First-principles data

Task: estimate the rev-vdW-DF2 with HSE06 band edges result for Ta at the C position in 3C-SiC (F-43m) (μi = μi(pure element) for every species) (remark: not converged with the cell's size; not checked against measurements).
Answer: midgap formation energy 7.82 eV and defect charge state q (EF at midgap) 1 e

Q: What does DFT-HSE06 give for La at the Zr position in hafnium zirconium oxide HfZrO₄ (P2₁) (chemically ordered alloy, elemental reservoirs (Δμi = 0 for all species)) (remark: a hybrid suits this metal reservoir poorly; not checked against measurements)?
A: The midgap formation energy is 1.69 eV, the defect charge state q (EF at midgap) is -1 e, the formation energy in the +1 charge state with the Fermi level at the valence band maximum is 3.29 eV, the formation energy in the 0 charge state with the Fermi level at the valence band maximum is 3.83 eV and the formation energy in the -1 charge state with the Fermi level at the valence band maximum is 4.57 eV.